Calculated properties

According to PBEsol at r2SCAN's lattice, nitrogen at the oxygen position adjacent to carbon at the oxygen position in monoclinic HfO2 (charge +2, at a 3-fold site of O, C1 symmetry) has a bond length C-N (at the defect) of 1.246 Å.